DFT results

Crystal, Symmetry, System, Functional, Result
Sn3GeO8, C2/m, -2.4% uniaxial strain along [010], PET-OMat-S (machine-learned potential), elastic strain energy 6.856 meV/atom; applied uniaxial stress (σ > 0 for tension) -7.788 GPa
SnGe9Si6, P3m1, -0.5% uniaxial strain along [0001], GFN1-xTB (tight binding), elastic strain energy 0.220 meV/atom; applied uniaxial stress (σ > 0 for tension) -0.606 GPa
beta-trisilicon tetranitride, "P6₃/m, #176", +2% biaxial strain parallel to (0001), PET-OMat-S+D3(BJ) (machine-learned potential), elastic strain energy 13.91 meV/atom; average of the two in-plane principal stresses (tension taken as positive) 10.41 GPa
NaLiMn2O4, P2, "-3% uniaxial strain along [001], other dimensions held", SevenNet-0+D3(BJ) (machine-learned potential), elastic strain energy 4.960 meV/atom; applied uniaxial stress (σ > 0 for tension) -5.342 GPa